Calculated properties

compound & symmetry & theory & remark & formation energy [eV/atom] \\
\hline
HgV2O6 & C2/m & MS2 & doubtful: it includes the strain energy of another functional's geometry & -1.95 \\
NaAg2Cl3 & Immm & SCAN & doubtful: it includes the strain energy of another functional's geometry & -1.02 \\